First-principles data

Q: What does PBE give for WMoGe$_2$Si$_2$ (#38)?
A: The volume is 14.5 Å³/atom.